First-principles data

- LaPtGe (I41md): PBEsol with spin–orbit coupling temperature coefficient of resistivity at 300 K 0.34 % per K, electrical resistivity at 77 K 28 uOhm cm, electrical resistivity ρ at 300 K of a 8 nm wire oriented along the most favourable of the three axes 140 uOhm cm, current-weighted average electron MFP ⟨ℓ⟩ at 300 K 2.0 nm, transport relaxation time τtr (Drude model, 300 K) 4.5 fs, electronic part of the thermal conductivity at 300 K derived from the electrical resistivity via the W–F law 5.7 W/(m·K)
- hexagonal BaSn3O4 (P-62c, No. 190): r2SCAN largest electro-optic tensor element rij 2.25 pm/V, largest product of the cubed refractive index and the Pockels coefficient 28.1 pm/V, maximum n³r/ε with ε along the applied field 2.37 pm/V
- hexagonal Hf3Cu4Si2 (P-62m, No. 189): r2SCAN average second-order on-site IFC of Hf atoms 179 N/m, average second-order on-site IFC of Cu atoms 121 N/m, average second-order on-site IFC of Si atoms 197 N/m
- cubic Cs2NaErF6 (Fm-3m, No. 225): r2SCAN electronic dielectric constant 2.23, lattice contribution to the static dielectric constant 5.17, index of refraction (n) 1.49, birefringence magnitude 0.000, sub-bandgap reflectance 0.039, αel 12.6 Å³ per formula unit